First-principles data

compound & space group & case & theory & remark & result & lab value \\
\hline
Ga3PAs2 & P3m1 & - & DFT-HSE06 & - & computed widest band gap in the vicinity of the Fermi level 1.789 eV; computed energy gap between occupied and unoccupied states 1.789 eV & - \\
C$_4$Mo$_3$NbTi$_4$ & R3m & neutral niobium-on-titanium antisite defect (NbTi) (site 2 of 2), relative to the pure elements, supercell of 24 atoms & r²SCAN+SOC & doubtful: it includes the strain energy of another functional's geometry & ΔE$_f$ 0.43 eV & - \\
YTiIr2Al & I-4m2 & (100) surface, 6.0 Å film & SOGGA & - & average DOS within approximately ±0.2 eV of the Fermi level 0.585 states/eV per atom & - \\
Fe$_5$MnSn$_2$ & Amm2 & - & DFT-r2SCAN & - & total magnetic moment per atom 1.92 μ_B/atom & - \\
Au2AgIn2 & Pmmn & (010) surface, 9.3 Å film & DFT-r2SCAN & doubtful & average DOS within approximately ±0.2 eV of the Fermi level 0.268 states/eV per atom & - \\
CaScSe$_2$ & R$\bar{3}$m & (10$\bar{1}$0) facet, 4.5 Å slab & DFT-HSE06 & - & computed band gap 0.00 eV & - \\
mazorite (Ba$_3$O$_8$P$_2$) & - & substitutional arsenic impurity at the phosphorus site (AsP), substituted fraction x = 1/8 & DFT-HSE06 & - & computed widest band gap in the vicinity of the Fermi level 6.939 eV; computed energy gap between occupied and unoccupied states 6.939 eV & - \\
Mo$_3$Ti & Cmmm & (010) facet, 4.5 Å slab & HSEsol & doubtful: it includes the strain energy of another functional's geometry & specific surface energy 3.03 J/m2 & - \\
Al4PAs2Sb & I-42m & - & DFT-PBEsol & - & formation energy from the elements -0.37 eV atom⁻¹ & - \\
Nb$_2$O$_8$TaV & P2/m & substitutional scandium impurity at the niobium site (Sc$_\text{Nb}$), substituted fraction x = 1/4 & TM & doubtful: it includes the strain energy of another functional's geometry & substitution energy -3.28 eV & - \\
Al$_2$BFe$_6$ & P$\bar{6}$2m & neutral iron-on-aluminum antisite defect (FeAl), periodic cell with 27 atoms & vdW-DF2 & - & average DOS within approximately ±0.4 eV of the Fermi level 0.914 states/eV per atom; spin polarisation of the electronic states near the Fermi level -23.85 %; net spin magnetisation per cell 35.74 Bohr magnetons; largest local spin magnetic moment μ$_{spin}$ 2.097 Bohr magnetons & - \\
CrFe$_2$Mo$_3$ & Amm2 & - & DFT-r2SCAN & doubtful & total magnetic moment per atom 0.66 μ_B/atom & - \\
Pb$_2$S$_3$Se$_3$Sn$_4$ & P$\bar{3}$m1 & (10$\bar{1}$0) facet, 3.6 Å slab & DFT-r2SCAN & - & CBM depth below vacuum 3.93 eV & - \\
AlCu$_2$InTe$_4$ & I$\bar{4}$2m & (100) facet, 6.1 Å slab & DFT-HSE06 & - & E$_{vac}$ − E$_{VBM}$ 5.20 eV & - \\
CFe$_2$Ge$_2$LaY & Cm & (010) facet, 6.0 Å slab & HSEsol & - & average DOS within approximately ±0.2 eV of the Fermi level 0.343 states/eV per atom; spin polarisation of the electronic states near the Fermi level 33.07 %; largest local spin magnetic moment μ$_{spin}$ 2.328 Bohr magnetons & - \\
Al$_3$Ta$_5$ & Fmmm & substitutional hafnium impurity at the tantalum site (HfTa) (14-fold site), substituted fraction x = 1/20 & MS0 & - & average DOS within approximately ±0.4 eV of the Fermi level 0.523 states/eV per atom & - \\
Br$_6$InRh & C2 & - & TASK & - & computed band gap 2.05 eV & - \\
AgAu$_{12}$Zn$_3$ & P4/mmm & neutral vacancy on the gold sublattice (VAu) (site 3 of 5), relative to the pure elements, supercell of 32 atoms & DFT-HSE06 & doubtful: it includes the strain energy of another functional's geometry & ΔE$_f$ 0.52 eV & - \\
Ag$_3$Ca$_5$ & Fmmm & neutral silver self-interstitial (Ag$_\text{i}$), 32-atom supercell, Ag-rich conditions & r²SCAN-L & doubtful: it includes the strain energy of another functional's geometry & ΔE$_f$ 0.47 eV & - \\
Al4As3Sb & Cm & Ga substituting for Al (site 3 of 6), 1 in 24 & DFT-PBEsol & - & computed widest band gap in the vicinity of the Fermi level 0.882 eV; computed energy gap between occupied and unoccupied states 0.882 eV & - \\
Al$_2$PSb & R3m & (11$\bar{2}$0) facet, 4.1 Å slab & DFT-r2SCAN & - & E$_{vac}$ − E$_{VBM}$ 5.78 eV & - \\
Ag$_2$AuGaLa$_4$ & R$\bar{3}$m & - & DFT-PBEsol & - & elastic stiffness coefficient c$_{33}$ 97.26 GPa; elastic stiffness coefficient c$_{44}$ 15.25 GPa; VRH Poisson's ratio 0.380; longitudinal acoustic velocity (polycrystalline average) 3.186 km s⁻¹; polycrystalline transverse sound velocity 1.400 km s⁻¹; Debye temperature derived from elastic moduli 158.8 K & - \\
KPrTe$_4$ & P4/nbm & (100) facet, 10.2 Å slab & SevenNet-l3i5 (machine-learned potential) & - & specific surface energy 0.31 J/m2 & - \\
Be$_2$MgTe$_3$ & Cc & - & r²SCAN+D3(BJ) & - & computed minimum direct energy gap 2.750 eV & - \\
Ni$_{12}$Pt$_2$Si$_7$ & P$\bar{6}$ & - & SOGGA & doubtful: it includes the strain energy of another functional's geometry & formation energy from the elements -0.65 eV atom⁻¹ & - \\
Nb$_2$PtS$_8$Sn & - & neutral platinum-on-niobium antisite defect (PtNb) (site 2 of 2) in a sheet, relative to the pure elements, supercell of 36 atoms & r²SCAN+SOC & doubtful: it includes the strain energy of another functional's geometry & ΔE$_f$ 2.43 eV & - \\
B2 AlPd & Pm$\bar{3}$m & substitutional germanium impurity at the aluminum site (GeAl), substituted fraction x = 1/16 & DFT-HSE06 & doubtful: it includes the strain energy of another functional's geometry & substitution energy 1.53 eV & - \\
HfO$_6$ScTa & P4$_2$nm & - & DFT-HSE06 & - & average volume per atom 12.1 Å3/atom & - \\
antifluorite Mg2Ge & Fm-3m & (110) surface, 13.5 Å film & DFT-HSE06 & - & computed minimum direct energy gap 0.865 eV & bulk Mg2Ge (Fm-3m): smallest direct gap = 1.64 eV \\
Pd6AgZn2 & Fmmm & (001) surface, 12.0 Å film & PET-OMAD-S (machine-learned potential) & - & specific surface energy 1.68 J/m2 & - \\
ScRh6Ga5 & C2/m & Zn substituting for Ga (site 3 of 3), 1 in 15 & DFT-HSE06 & - & substitution energy 0.02 eV & - \\
Al$_2$As$_7$Ga$_5$ & Imm2 & neutral vacancy on the gallium sublattice (VGa) (site 1 of 3), periodic cell with 28 atoms & HISS & doubtful & computed widest band gap in the vicinity of the Fermi level 0.958 eV; net spin magnetisation per cell 0.500 Bohr magnetons; largest local spin magnetic moment μ$_{spin}$ 0.282 Bohr magnetons & - \\